First-principles data

With DFT-PBEsol, we obtain for tetragonal Pd4Ni2Te (P4/mmm) an E_form of -0.1 eV/atom.